a-SiO$_{2}$ with a surface OH coverage of 4.1 per nm², reaction O-H* + Ta(NMe2)5 → O-Ta(NMe2)4* + HNMe2 (Ta(NMe2)5 = pentakis(dimethylamido)tantalum) at a full inhibitor layer of acetic acid (bound by AcOH + OH* → C2H3O2* + H2O; 3.4 per nm²), less one molecule per cell,, 1.45 nm² slab cell, gas phase at 10 Pa by transition-state theory on ωB97M-V//r2SCAN+rVV10 (remark: not checked against measurements; from a constrained structure, not a true saddle; one patch of a glass that a learned potential made; the slab has a lower form; with estimated vibrations) → log₁₀ of the net reaction rate per surface site (s⁻¹) at 150 °C, side reactions ignored 2.2, log₁₀ of the net reaction rate per surface site (s⁻¹) at 250 °C, side reactions ignored 0.9, log₁₀ of the net reaction rate per surface site (s⁻¹) at 350 °C, side reactions ignored 0.1
W (110), bare, reaction HfCp(NMe2)3 → C11H22HfN3* + H* (by C-H scission; HfCp(NMe2)3 = (cyclopentadienyl)tris(dimethylamido)hafnium) at a full inhibitor layer of pyrrole (bound by pyrrole → C4H4N* + ½ H2; 4.7 per nm²), 1.48 nm² slab cell, gas phase at 10 Pa by transition-state theory on optB88-vdW//r2SCAN+rVV10 (remark: not checked against measurements; a product has no bond to the surface, and might desorb; assumes that the H is carried off; with estimated vibrations) → log₁₀ of the net reaction rate per surface site (s⁻¹) at 150 °C, side reactions ignored -14.3, log₁₀ of the net reaction rate per surface site (s⁻¹) at 250 °C, side reactions ignored -12.9, log₁₀ of the net reaction rate per surface site (s⁻¹) at 350 °C, side reactions ignored -11.9
Ru (0001), bare, reaction HfCl4 → HfCl3* + Cl* at a full inhibitor layer of acetylacetone (enol) (bound by Hacac → C5H7O2* + ½ H2; 2.5 per nm²), less one molecule per cell,, 1.57 nm² slab cell, gas phase at 10 Pa by transition-state theory on rev-vdW-DF2//r2SCAN+rVV10 (remark: not checked against measurements; with estimated vibrations) → log₁₀ of the net reaction rate per surface site (s⁻¹) at 150 °C, side reactions ignored 4.2, log₁₀ of the net reaction rate per surface site (s⁻¹) at 250 °C, side reactions ignored 4.1, log₁₀ of the net reaction rate per surface site (s⁻¹) at 350 °C, side reactions ignored 2.5
a-Al$_{2}$O$_{3}$ with a surface OH coverage of 7.2 per nm², reaction MoCl5 → MoCl4* + Cl* at a full inhibitor layer of dichlorodimethylsilane (bound by SiMe2Cl2 + H* → SiC2H6Cl* + HCl; 3.6 per nm²), 1.11 nm² slab cell, gas phase at 10 Pa by transition-state theory on optB88-vdW//r2SCAN+rVV10 (remark: not checked against measurements; a surface atom is drawn up, over an unknown barrier; an inhibitor lifts off the surface, over an unknown barrier; from a constrained structure, not a true saddle; includes a rearrangement of the surface; one patch of a glass that a learned potential made; other bonds change too; the final products' energy is unknown; the slab has a lower form; the top may be a constrained point on the way into the layer; with estimated vibrations) → log₁₀ of the net reaction rate per surface site (s⁻¹) at 250 °C, side reactions ignored -29.8, log₁₀ of the net reaction rate per surface site (s⁻¹) at 400 °C, side reactions ignored -23.7, log₁₀ of the net reaction rate per surface site (s⁻¹) at 550 °C, side reactions ignored -19.8
TiN(111) with a full monolayer of O at the next-layer N lattice sites and 1/3 ML H bonded to O, reaction O-H* + Ru(chd)(CO)3 → O-Ru(CO)3(chd·H)* (Ru(chd)(CO)3 = tricarbonyl(1,3-cyclohexadiene)ruthenium), 0.93 nm² slab cell, gas phase at 10 Pa by transition-state theory on optB88-vdW//r2SCAN+rVV10 (remark: r2SCAN+rVV10 missed its lab check on sticking probabilities; with estimated vibrations) → log₁₀ of the net reaction rate per surface site (s⁻¹) at 150 °C, side reactions ignored -13.7, log₁₀ of the net reaction rate per surface site (s⁻¹) at 250 °C, side reactions ignored -11.0, log₁₀ of the net reaction rate per surface site (s⁻¹) at 350 °C, side reactions ignored -9.2, log₁₀ of the net reaction rate per surface site (s⁻¹) at 450 °C, side reactions ignored -7.9
a-HfO$_{2}$ with a surface OH coverage of 6.7 per nm², reaction C2H2N3* + H* → triazole at a full inhibitor layer of 1,2,4-triazole (bound by triazole + OH* → C2H2N3* + H2O; 4.2 per nm²), 1.19 nm² supercell by transition-state theory on r2SCAN+rVV10 (remark: this method missed its lab check on layers' densities and losses; one patch of a glass that a learned potential made; other bonds change too; the loss may only thin the layer) → log₁₀ of the net reaction rate per surface site (s⁻¹) at 150 °C, side reactions ignored -3.7, log₁₀ of the net reaction rate per surface site (s⁻¹) at 250 °C, side reactions ignored 0.5, log₁₀ of the net reaction rate per surface site (s⁻¹) at 350 °C, side reactions ignored 3.4, log₁₀ of the net reaction rate per surface site (s⁻¹) at 450 °C, side reactions ignored 5.3
non-crystalline Si$_{3}$N$_{4}$ with 4.3 surface NH$_{2}$ and 4.3 surface NH per square nanometer, reaction Ru(tmm)(CO)3 → Ru(tmm)(CO)2* + CO (Ru(tmm)(CO)3 = tricarbonyl(trimethylenemethane)ruthenium) at a full inhibitor layer of butanoic acid (bound by nPrCOOH + NH2* → C4H7O2* + NH3; 4.3 per nm²), less one molecule per cell,, 1.16 nm² slab cell, gas phase at 10 Pa by transition-state theory on optB88-vdW//r2SCAN+rVV10 (remark: not checked against measurements; its edge-sharing tetrahedra may be unusually reactive; one patch of a glass that a learned potential made; the slab has a lower form; with estimated vibrations) → log₁₀ of the net reaction rate per surface site (s⁻¹) at 150 °C, side reactions ignored -16.9, log₁₀ of the net reaction rate per surface site (s⁻¹) at 250 °C, side reactions ignored -13.7, log₁₀ of the net reaction rate per surface site (s⁻¹) at 350 °C, side reactions ignored -11.5
Cu (111), bare, reaction HfCp(NMe2)3 → C11H22HfN3* + H* (by C-H scission; HfCp(NMe2)3 = (cyclopentadienyl)tris(dimethylamido)hafnium) at a full inhibitor layer of methanethiol (bound by MeSH → CH3S* + ½ H2; 6.1 per nm²), less one molecule per cell,, 1.48 nm² slab cell, gas phase at 10 Pa by transition-state theory on optB88-vdW//r2SCAN+rVV10 (remark: not checked against measurements; a product has no bond to the surface, and might desorb; an unconfirmed saddle; assumes that the H is carried off; the inhibitors move aside, over an unknown barrier; with estimated vibrations) → log₁₀ of the net reaction rate per surface site (s⁻¹) at 150 °C, side reactions ignored -1.4, log₁₀ of the net reaction rate per surface site (s⁻¹) at 250 °C, side reactions ignored -1.7, log₁₀ of the net reaction rate per surface site (s⁻¹) at 350 °C, side reactions ignored -1.8
a-TiO$_{2}$ with a surface OH coverage of 4.1 per nm², reaction C6H11O* + H2 → C6H12O + H* at a full inhibitor layer of 3-hexyne (bound by hexyne + H* → C6H11*; 2.7 per nm²), 1.46 nm² slab cell, gas phase at 10 Pa by transition-state theory on optB88-vdW//r2SCAN+rVV10 (remark: r2SCAN+rVV10 missed its lab check on layers' densities and losses; one patch of a glass that a learned potential made; the loss may only thin the layer) → log₁₀ of the net reaction rate per surface site (s⁻¹) at 150 °C, side reactions ignored -21.3, log₁₀ of the net reaction rate per surface site (s⁻¹) at 250 °C, side reactions ignored -15.8, log₁₀ of the net reaction rate per surface site (s⁻¹) at 350 °C, side reactions ignored -12.1, log₁₀ of the net reaction rate per surface site (s⁻¹) at 450 °C, side reactions ignored -9.5